First-principles data

* diamond cubic Si in Fd-3m, interstitial Co atom next to B on a lattice site (Coᵢ–B(Si)), charge 0, spin 1, about C3v symmetry, nucleus: Si with 4 Si at 2.35 to 2.36 Å, 4.54 Å from the atom with the most spin, mean of 3 alike: HSE06 (remark: the isotropic part lacks core polarization) isotropic hyperfine constant a(²⁹Si) -3.67 MHz, anisotropic ²⁹Si hyperfine constant b (A∥ = a + 2b) -0.45 MHz